Computed values

At the DFT (PBE) level, the neutral lead vacancy (site 2 of 3) in trigonal PbSiC2 [P3m1] (36-atom simulation cell) (remark: doubtful: the moment doesn't fit the electron count, so bands are partly filled on this k-mesh) shows a net spin magnetic moment per cell of 2.25 μB and a largest local spin magnetic moment μ_spin of 0.530 μB.
At the DFT (PBEsol) level, a substitutional chlorine impurity at the oxygen site in tetragonal ZrO2 (1 of 16 replaced) (remark: doubtful) shows a net spin magnetic moment per cell of 1.002 μB and a largest local spin magnetic moment μ_spin of 0.321 μB.
According to DFT (PBEsol), neutral cadmium on the tin site in orthorhombic SnZnCdO4 [Imma] (28-atom simulation cell) has a net spin magnetic moment per cell of 2.001 μB and a largest local spin magnetic moment μ_spin of 0.256 μB.
According to r2SCAN meta-GGA, a substitutional silver impurity at the zinc site (site 3 of 3) in orthorhombic Zn2MgO3 [Pmm2] (6.25% Ag doping) has a net spin magnetic moment per cell of 1 μB and a largest local spin magnetic moment μ_spin of 0.279 μB.
According to DFT (PBE), a neutral In vacancy in LiInSnO4 [Pmc21] (28-atom cell) has a net spin magnetic moment per cell of 3 μB and a largest local spin magnetic moment μ_spin of 0.551 μB.
At the MS2 level, the neutral magnesium vacancy (site 3 of 3) in orthorhombic ZnMg5O6 [Cmmm] (24-atom simulation cell) (remark: doubtful) shows a net spin magnetic moment per cell of 1.917 μB.
At the DFT-LDA level, the neutral hafnium vacancy in orthorhombic HfLiKN2 [Pmm2] (30-atom simulation cell) shows a net spin magnetic moment per cell of 4 μB and a largest local spin magnetic moment μ_spin of 0.517 μB.
At the DFT (PBE) level, a neutral Ga interstitial in GaAlN2 [Cm] (48-atom cell) shows a net spin magnetic moment per cell of 1 μB and a largest local spin magnetic moment μ_spin of 0.070 μB.
According to PBE+D3(BJ), neutral selenium on the gallium site (site 2 of 2) in 3R-GaSe (28-atom simulation cell) has a net spin magnetic moment per cell of 1 μB and a largest local spin magnetic moment μ_spin of 0.175 μB.
According to r2SCAN+D3(BJ)-ATM, the neutral aluminum vacancy in wurtzite AlN [P63mc] (36-atom simulation cell) has a net spin magnetic moment per cell of 3 μB and a largest local spin magnetic moment μ_spin of 0.477 μB.
According to DFT (PBEsol), a neutral oxygen interstitial defect in orthorhombic Mn3MgF8 [Immm] (24-atom simulation cell) has a net spin magnetic moment per cell of 10 μB.
According to DFT (PBEsol), a substitutional chlorine impurity at the oxygen site in alpha-Cr2O3 (1 of 24 replaced) (remark: doubtful) has a net spin magnetic moment per cell of 0.007 μB and a largest local spin magnetic moment μ_spin of 2.167 μB.
At the DFT (PBE) level, a substitutional nitrogen impurity at the oxygen site (next to 4 Mg and 2 Zn) in cubic ZnMg3O4 [Pm-3m] (3.12% N doping) (remark: doubtful: the moment doesn't fit the electron count, so bands are partly filled on this k-mesh) shows a net spin magnetic moment per cell of 0.631 μB and a largest local spin magnetic moment μ_spin of 0.184 μB.
According to LAK, the neutral arsenic vacancy in monoclinic Ga2InP2As [Cm] (36-atom simulation cell) (remark: doubtful: the moment doesn't fit the electron count, so bands are partly filled on this k-mesh) has a net spin magnetic moment per cell of 0.895 μB and a largest local spin magnetic moment μ_spin of 0.146 μB.
According to DFT (PBEsol), a substitutional aluminum impurity at the germanium site (4-fold site) in cubic Ge5SiN8 [F-43m] (1 of 10 replaced) (remark: doubtful: the moment doesn't fit the electron count, so bands are partly filled on this k-mesh) has a net spin magnetic moment per cell of 0.753 μB and a largest local spin magnetic moment μ_spin of 0.066 μB.
According to PBE+D3(BJ), the neutral silicon vacancy in orthorhombic GeSiO4 [C2221] (24-atom simulation cell) has a net spin magnetic moment per cell of 4 μB and a largest local spin magnetic moment μ_spin of 0.971 μB.
According to HSE06 hybrid DFT, antimony on a lattice site in trigonal Se (1 of 27 replaced) (remark: doubtful) has a net spin magnetic moment per cell of 0.000 μB and a largest local spin magnetic moment μ_spin of 0.000 μB.
According to HSE03, a neutral native phosphorus interstitial in trigonal Al3P2As [P3m1] (-1.2% equibiaxial strain in (0001) ∥ cubic {111}, supercell size: 24 atoms) has a net spin magnetic moment per cell of 1 μB and a largest local spin magnetic moment μ_spin of 0.278 μB.
At the DFT (PBEsol) level, N substituting for O (site 1 of 2) in InGaAl2O6 [R3] (16.7% N) shows a net spin magnetic moment per cell of 1 μB and a largest local spin magnetic moment μ_spin of 0.494 μB.
According to vdW-DF-cx, N substituting for O (site 2 of 3) in WO3 [P21/c] (4.17% N) has a net spin magnetic moment per cell of 1 μB and a largest local spin magnetic moment μ_spin of 0.648 μB.
At the HSE06 hybrid DFT level, a neutral As vacancy in Be2SiGeAs4 [I-4] (32-atom cell) (remark: doubtful) shows a net spin magnetic moment per cell of 0.972 μB.
At the DFT (PBEsol) level, a substitutional cadmium impurity at the gallium site in a sheet of Al3Ga2InTe6 (1 of 6 replaced) (remark: doubtful: the moment doesn't fit the electron count, so bands are partly filled on this k-mesh) shows a net spin magnetic moment per cell of 0.508 μB and a largest local spin magnetic moment μ_spin of 0.110 μB.
According to r2SCAN meta-GGA, a substitutional thallium impurity at the lead site in a sheet of PbI2 (1 of 12 replaced) has a net spin magnetic moment per cell of 1 μB and a largest local spin magnetic moment μ_spin of 0.233 μB.
According to DFT-LDA, Pb substituting for Ga in GaAlO3 [R32] (1 in 8) has a net spin magnetic moment per cell of 0.926 μB and a largest local spin magnetic moment μ_spin of 0.237 μB.